Simulation summary

Task: estimate the r2SCAN result for orthorhombic GaNi₂Tm₆ (Immm, #71).
Answer: Bader partial charge averaged over Tm sites 0.99 e, Bader partial charge averaged over Ni sites -1.90 e and Bader partial charge averaged over Ga sites -2.14 e

Q: What does r2SCAN give for orthorhombic NbTaVW (Pmmm, #47)?
A: The Bader partial charge averaged over Ta sites is 0.24 e, the Bader partial charge averaged over Nb sites is 0.43 e, the Bader partial charge averaged over V sites is 0.39 e and the Bader partial charge averaged over W sites is -1.06 e.

Q: What does r2SCAN give for rhombohedral Ru₄Sc₃W (R3̄m, #166)?
A: The Bader partial charge averaged over Sc sites is 1.51 e, the Bader partial charge averaged over W sites is 0.59 e and the Bader partial charge averaged over Ru sites is -1.28 e.

Q: What does r2SCAN give for tetragonal Mg₄Sc₅Zr (P4/mmm, #123)?
A: The Bader partial charge averaged over Sc sites is 0.90 e, the Bader partial charge averaged over Mg sites is -0.77 e and the Bader partial charge averaged over Zr sites is -1.42 e.

Q: What does r2SCAN give for monoclinic Ir₆MnTi₅ (P2/m, #10)?
A: The Bader partial charge averaged over Ti sites is 1.57 e, the Bader partial charge averaged over Mn sites is 0.83 e and the Bader partial charge averaged over Ir sites is -1.44 e.

Task: estimate the r2SCAN result for orthorhombic Ru₂Sc₇Te₂ (Imm2, #44).
Answer: Bader partial charge averaged over Sc sites 1.36 e, Bader partial charge averaged over Ru sites -3.15 e and Bader partial charge averaged over Te sites -1.63 e

Q: What does r2SCAN give for orthorhombic CrGa₅Ru₆ (Cmmm, #65)?
A: The Bader partial charge averaged over Cr sites is 0.96 e, the Bader partial charge averaged over Ru sites is -0.58 e and the Bader partial charge averaged over Ga sites is 0.51 e.

Q: What does r²SCAN+rVV10 give for Cs6HCl2F3 (C2/m)?
A: The Bader partial charge averaged over Cs sites is 0.85 e, the Bader partial charge averaged over H sites is -0.77 e, the Bader partial charge averaged over Cl sites is -0.84 e and the Bader partial charge averaged over F sites is -0.89 e.

Task: estimate the r2SCAN result for hexagonal AsBiC₂Zr₄ (P6̄m2, #187).
Answer: Bader partial charge averaged over Zr sites 1.69 e, Bader partial charge averaged over C sites -2.20 e, Bader partial charge averaged over Bi sites -0.93 e and Bader partial charge averaged over As sites -1.44 e

Task: estimate the r²SCAN+rVV10 result for orthorhombic InSe₂Ta₄Te₆ (Imm2, #44).
Answer: Bader partial charge averaged over In sites 0.76 e, Bader partial charge averaged over Ta sites 1.28 e, Bader partial charge averaged over Te sites -0.68 e and Bader partial charge averaged over Se sites -0.89 e

Q: What does r2SCAN give for tetragonal BaGa₂IrZn (P4/mmm, #123)?
A: The Bader partial charge averaged over Ba sites is 1.11 e, the Bader partial charge averaged over Ir sites is -1.45 e, the Bader partial charge averaged over Zn sites is 0.10 e and the Bader partial charge averaged over Ga sites is 0.12 e.

Q: What does r2SCAN give for NiRhPt (Cmcm)?
A: The Bader partial charge averaged over Ni sites is 0.36 e, the Bader partial charge averaged over Rh sites is 0.05 e and the Bader partial charge averaged over Pt sites is -0.40 e.